DFT results

formula; space group; functional; α_V/3 at room temperature [10⁻⁶/K]; mean α_L (300–1000 K) [10⁻⁶/K]; fully quasi-harmonic thermal expansion coefficient at room temperature [10⁻⁶/K]; electronic thermal expansion coefficient α_el [10⁻⁶/K]; Gruneisen constant at room temperature; thermal pressure coefficient at room temperature [MPa/K]
vanadium sulfide V₃S₄; No. 176; r2SCAN; 12.0; 13.3; 12.5; 0.1; 1.01; 2.0